## K$_6$Bi$_2$SC$_4$O$_{16}$ in Fd$\bar{3}$
DFT-r2SCAN results
heat of formation: -1.61 eV atom⁻¹

## TiNb$_4$Mo in F$\bar{4}$3m, using the TiV$_4$Mo cell parameters
DFT-HSE06 results
N(E) within ~0.2 eV of E$_F$: 0.549 states/eV per atom
Voigt–Reuss–Hill shear modulus: 80.40 GPa
Young's modulus E in the Hill approximation: 226.4 GPa
elastic tensor component C$_{11}$: 525.2 GPa
elastic tensor component C$_{12}$: 350.6 GPa
elastic tensor component C$_{44}$: 76.09 GPa

## Fe$_7$Ge in Fm$\bar{3}$m
DFT-r2SCAN results
net magnetization: 2.36 μB per atom

## alpha-Y2Si2O7 in P-1, -0.5% uniaxial strain along [001]
B3PW91 results
calculated VBM–CBM gap: 6.84 eV

## YSc4GaN6 in P3m1, on the lattice of YSc4InN6
DFT-HSE06 results
average nearest-neighbor distance: 2.275 angstrom
average distance from the Ga site to its 6 nearest neighbors: 2.224 angstrom

## WSi$_4$C$_5$ in P3m1
GFN1-xTB (tight binding) results
mean atomic volume: 11.8 A^3/atom

## Mg$_2$Al$_2$Se$_5$ in P$\bar{3}$m1, under 2 GPa
r2SCAN+D3(BJ) results
calculated direct band gap: 2.063 eV

## Pt$_5$Cu$_2$Ni in R$\bar{3}$m
DFT-PBEsol results
N(E) within ~0.2 eV of E$_F$: 1.131 states/eV per atom
spin polarization near E$_F$: -4.48 %
maximum local spin moment: 0.470 Bohr magnetons

## Ge$_6$SnTe$_8$ in R$\bar{3}$, sheared by +2.25% between the [11$\bar{2}$0] and [0001] axes
r2SCAN+rVV10 results
average nearest-neighbor distance: 2.732 angstrom
shortest Sn–X distance (X in the first shell): 2.964 angstrom
distance from Sn to its farthest first-shell neighbor: 2.971 angstrom

## Ta$_4$V$_5$ in P$\bar{3}$m1, using the Ta$_4$Nb$_5$ cell parameters
SevenNet-0 (machine-learned potential) results
elastic tensor component C$_{44}$: 23.92 GPa
ν (Hill average): 0.393
polycrystalline longitudinal sound velocity: 3.438 km/s
isotropic aggregate V$_S$: 1.441 km/s
Debye temperature (elastic): 184.2 K

## Pb$_3$CdSeTe$_3$ in Cm, under 6 GPa
LAK results
calculated VBM–CBM gap: 0.56 eV

## Au2MgSiSeTe3 in P1
PET-MAD-S 1.6 (machine-learned potential) results
remark: without LO-TO splitting
highest Γ-point phonon frequency: 387 cm-1

## TiW$_2$Mo$_4$Al in R3m, -1% uniaxial deformation along [0001]
DFT-r2SCAN results
N(E) within ~0.4 eV of E$_F$: 0.789 states/eV per atom
elastic strain energy: 1.437 meV/atom
applied uniaxial stress (σ > 0 for tension): -2.796 GPa

## C$_4$H$_4$N$_8$O$_2$ in P2$_1$/c, -2.4% uniaxial deformation along [001]
HISS results
calculated direct band gap: 4.092 eV
hole effective mass m$_h$* harmonically averaged over directions: 3.062 m₀

## ZnIn$_2$O$_4$, free-standing 2D crystal
HSE06+D3(BJ) results
calculated VBM–CBM gap: 0.00 eV

## Mg$_2$Pt$_2$ZnIn in P$\bar{4}$m2, under 2 GPa
DFT-r2SCAN results
N(E) within ~0.2 eV of E$_F$: 0.392 states/eV per atom

## NbMoAuAl$_5$ in Pmm2
DFT-PBEsol results
heat of formation: -0.37 eV atom⁻¹

## La$_2$Te$_2$S in R$\bar{3}$m, biaxial ε$_∥$ = +1.5%, (0001) plane
r2SCAN+D4 results
mean atomic volume: 36.5 A^3/atom

## Ag$_6$TeO$_6$ in R$\bar{3}$
SevenNet-0 (machine-learned potential) results
remark: doubtful: it relaxed to a cell whose proportions differ from the given one's by over 8%
heat of formation: -0.42 eV atom⁻¹

## YNi$_2$B$_2$C in I4/mmm, sheared by +4.5% between the [001] and [100] axes
SevenNet-l3i5 (machine-learned potential) results
elastic strain energy: 3.116 meV/atom
shearing stress: 2.061 GPa

## Fe5CoGa2 in Pbam
DFT-PBEsol results
N(E) within ~0.4 eV of E$_F$: 0.754 states/eV per atom
spin polarization near E$_F$: -50.32 %
maximum local spin moment: 2.390 Bohr magnetons

## Al$_6$Si$_5$ in R$\bar{3}$c, under 15 GPa
DFT-HSE06 results
calculated VBM–CBM gap: 0.76 eV

## IBr$_3$ in P$\bar{1}$, using the ICl$_3$ cell parameters
r2SCANh results
calculated VBM–CBM gap: 1.78 eV

## CrGeF$_4$ in C2/c
DFT-PBEsol results
remark: not the ground state
maximum local spin moment: 3.200 Bohr magnetons

## Sr$_2$Pt$_6$Sn in C2/m, using the Sr$_2$Ni$_6$Sn cell parameters
WC results
N(E) within ~0.2 eV of E$_F$: 0.314 states/eV per atom

## Cu2TeSe6 in P-31m, on the lattice of Pd2TeSe6
DFT-PBEsol results
elastic tensor component C$_{44}$: 19.67 GPa
ν (Hill average): 0.352
polycrystalline longitudinal sound velocity: 3.799 km/s
isotropic aggregate V$_S$: 1.813 km/s
Debye temperature (elastic): 220.6 K

## HgGaBr$_4$ in P$\bar{1}$
PBEsol+D3(BJ) results
calculated VBM–CBM gap: 2.37 eV

## Zr$_6$RuSe in P$\bar{1}$
DFT-HSE06 results
mean atomic volume: 21.7 A^3/atom

## NbS$_2$, free-standing 2D crystal
GFN1-xTB (tight binding) results
calculated VBM–CBM gap: 0.00 eV

## Ag4SiGeS6 in Cm, at 6 GPa
DFT-r2SCAN results
distance from Ag to its farthest first-shell neighbor: 2.650 angstrom
(V − V$_0$)/V$_0$: -10.16 %

## GaAl$_3$N$_2$P$_2$ in P3m1, +1.5% biaxial strain in (11$\bar{2}$0), no Poisson relaxation
DFT-PBEsol results
elastic strain energy: 5.858 meV/atom
average in-plane stress (σ$_{xx}$ + σ$_{yy}$)/2 (tensile > 0): 4.035 GPa

## GeSiC$_3$ in Imm2, under 5 GPa
DFT-r2SCAN results
a-axis length: 2.781 angstrom
lattice parameter b: 16.04 angstrom
unit-cell parameter c: 4.366 angstrom
crystal density: 4.663 g cm⁻³
average nearest-neighbor distance: 1.725 angstrom
shortest Si–X distance (X in the first shell): 1.830 angstrom